DFT results

| Formula | Symmetry | Functional | Remark | Magnetic moment per atom [μB per atom] |
|---|---|---|---|---|
| S6 Sn1 Sr1 Zr2 | Pmc2_1, orthorhombic | DFT (r2SCAN) | - | 0.0 |
| SrCoO2 | P3121 | r²SCAN+U | - | 0.0 |
| NaV2H7 | Cmcm | DFT-PBE | - | 0.0 |
| YSiI | P-3m1 | r²SCAN+rVV10 | - | 0.0 |
| Bi3 Ni2 O9 Ta1 | P-3m1, trigonal | r²SCAN+U | - | 0.0 |
| Li1 S2 Ta1 | P2_1/m, monoclinic | DFT (r2SCAN) | - | 0.0 |
| Bi2OS2 | P4/nmm | r²SCAN+rVV10 | - | 0.0 |
| Au1 I4 In1 | I-4, tetragonal | hybrid DFT (HSE06) | - | 0.0 |
| Mn1 O3 Sm1 | P6_3cm, hexagonal | r²SCAN+U | 4f moments left out; the magnetic order is undecided | 0.3 |
| Ba1 Fe4 Na1 O8 | P-31m, trigonal | r²SCAN+U | - | 0.1 |
| Se1 Sn1 | P6_3mc, hexagonal | DFT (r2SCAN) | - | 0.0 |
| CrS | I4/m | r²SCAN+rVV10 | - | 0.0 |